{"formula": "Na2HgBi", "sg": "Fm-3m", "xc": "r2SCAN+rVV10", "planar-surface αs [%]": 36, "−Re(ε)/Im(ε) at a wavelength of 800 nm": 1.04, "middle principal plasma frequency normalised by the highest": 1}
{"formula": "GaPdY", "sg": "Pnma, No. 62", "xc": "DFT (r2SCAN)", "planar-surface αs [%]": 40, "−Re(ε)/Im(ε) at a wavelength of 633 nm": 0.49, "reflectivity at 633 nm [%]": 61, "light transmittance τv for a 10-nm-thick layer [%]": 37}